DFT results

Ba3O13Sn4Sr2 (space group P4/mmm, #123) by r2SCAN+rVV10 => magnetic moment per atom 0.00 μB per atom
Al3Au16Be12Cd2Cu2Ir10 (space group Cm, #8) by DFT (r2SCAN) => magnetic moment per atom 0.00 μB per atom
O6RuSi2 (space group P42/mnm, #136) by DFT (r2SCAN) => magnetic moment per atom 0.00 μB per atom
NaPt8 (space group C2/m, #12) by DFT (r2SCAN) => magnetic moment per atom 0.00 μB per atom
antiperovskite La3InN (space group Pm-3m) by DFT (PBEsol) => magnetic moment per atom 0.00 μB per atom
Ba2Cu3O6 (space group P42212, #94) by DFT (r2SCAN) (remark: the magnetic order is undecided) => magnetic moment per atom 0.09 μB per atom
Zn2V3O8 (space group P4332) by r2SCAN+U+rVV10 => magnetic moment per atom 0.23 μB per atom
Be2Si2C3 (space group P-4m2) by DFT (r2SCAN) => magnetic moment per atom 0.00 μB per atom
Mg4O5Ti (space group I4/mmm, #139) by DFT (r2SCAN) => magnetic moment per atom 0.00 μB per atom
CrO8SiTe (space group C2221, #20) by DFT (r2SCAN) => magnetic moment per atom 0.00 μB per atom
AlFe6Sn (space group P4/mmm, #123) by DFT (r2SCAN) => magnetic moment per atom 1.90 μB per atom
BGe11Mn11O36Y (space group P1, #1) by hybrid DFT (HSE06) (remark: the magnetic order is undecided) => magnetic moment per atom 0.08 μB per atom
Ba7Ru8O32 (space group P1) by DFT (r2SCAN) (remark: the magnetic order is undecided) => magnetic moment per atom 0.13 μB per atom
AlBiS3 (space group Ama2, #40) by r2SCAN+rVV10 => magnetic moment per atom 0.00 μB per atom
AsCs2Se2 (space group C2/m, #12) by r2SCAN+rVV10 => magnetic moment per atom 0.00 μB per atom
Ge7V3O20 (space group Cmmm) by r2SCAN+U (remark: the magnetic order is undecided) => magnetic moment per atom 0.10 μB per atom